According to r2SCAN, Zr3Pd5AuAl3 [Imm2] has an average nearest-neighbor distance around Pd (CN = 8) of 2.793 angstrom.
At the r2SCAN level, Y6NiPdAg4 [C2/m] shows an average nearest-neighbor distance around Pd (CN = 8) of 3.092 angstrom and an average nearest-neighbor distance around Ni (CN = 8) of 3.036 angstrom.